DFT results

r2SCAN predicts that the (10-13) surface of Ba3(BO3)As [P63/mmc] (ending in half a plane of As over BaO3, from the bulk band edges) has an ionisation energy of 3.26 eV.

r2SCAN predicts that a (101)-oriented Ba2CaO2F2 surface [I4/mmm, tetragonal] (half a plane of CaO termination above F, from the bulk band edges) has an ionisation energy of 3.70 eV.

r2SCAN gives a (01-12)-oriented K2PbCr2O8 surface [R-3m, rhombohedral] (O termination above K, from the bulk band edges) an ionisation energy of 6.53 eV.

HSE06 predicts that a (001)-oriented Li7Nb8O24 surface [P1, triclinic] (LiO termination above O, from the bulk band edges) has an ionisation energy of 7.35 eV.

HSE06 predicts that the (21-34) surface of In6IrO12 [R-3] (ending in O over In6IrO10, from the bulk band edges) has an ionisation energy of 7.17 eV.

HSE06 predicts that the (102) face of diaboleite (Pb2Cu(OH)4Cl2) (2 H termination above Cl, from the bulk band edges) has an ionisation energy of 6.79 eV.

HSE06 gives a (20-1)-oriented Ba2RuF8 surface [C2/m, monoclinic] (F termination above F and Ba, from the bulk band edges) an ionisation energy of 8.21 eV.

HSE06 predicts that the (010) surface of LiSm2OsO6 [P21/c] (ending in O over O, from the bulk band edges) (remark: 4f levels left out) has an ionisation energy of 6.30 eV.